Q: What does r2SCAN give for Cu4P4As3N5 (No. 1) (remark: doubtful: the cell and its end members may not have kept one structure)?
A: The enthalpy of mixing ΔH_mix from the I-42d end members CuPN2 and CuPAs2 is 202.5 meV/atom.

Task: estimate the HSE06 result for Cu4P4As7N (No. 1) (remark: doubtful: it includes the strain energy of another functional's geometry).
Answer: enthalpy of mixing ΔH_mix from the I-42d end members CuPN2 and CuPAs2 104.8 meV/atom